DFT results

Compound  Space group  Method  Remark  Result  experimental value
BiRu2O6  P-31m  r2SCAN+DMFT at 600 K with no U on the anions, paramagnetic, from the conductivity under 0.5 eV  as a metal, which may be false  plasma energy from the DMFT conductivity integrated up to 0.5 eV 3.06 eV  -
anorpiment (As2S3)  -  AMSET without the carriers' screening of phonons (r2SCAN's bands fitted to HSE06's, with spin-orbit coupling)  -  μ_p at 600 K from AMSET 9 cm2/V·s; (S²σ)_max for hole doping (AMSET, T = 600 K) 5.0 μW/(cm K²); AMSET thermopower at 600 K for 10¹⁹ cm⁻³ hole doping 420 μV/K; ZT_max (p-type, T = 600 K, κ_ph assumed) 0.27; AMSET-calculated p-type mobility at 600 K along the axis with the second-highest mobility 8 cm2/V·s; hole POP scattering rate at 600 K (undoped crystal) 146.4 per ps  -
CeCoGe2  Cmcm  DFT (r2SCAN)  -  modulus of elasticity in shear 54 GPa; elastic modulus 135 GPa  -
scheelite-type AgReO4  -  DFT (r2SCAN)  -  ρ_calc 7.13 g/cm^3; formation energy with respect to competing phases -147 meV/atom; crystal binding energy relative to isolated atoms 5.04 eV atom⁻¹  density 7.05 g/cm³ (298 K)